Computed values

monoclinic Te$_2$Se [#5] by rev-vdW-DF2 -> magnetic moment 0.00 μB/atom